DFT results

[PBEsol+DMFT] Sc6Co3AsP2 (C2): maximum dynamically screened moment of a d shell in the paramagnetic state = 0.253 Bohr magnetons, max. instantaneous d moment = 1.431 Bohr magnetons, quasiparticle mass enhancement = 1.288
[PBEsol+DMFT] TiAu2 (I4/mmm, tetragonal), substitutional Sc impurity at the Au site, sublattice concentration 1/18: maximum dynamically screened moment of a d shell in the paramagnetic state = 0.637 Bohr magnetons, max. instantaneous d moment = 1.724 Bohr magnetons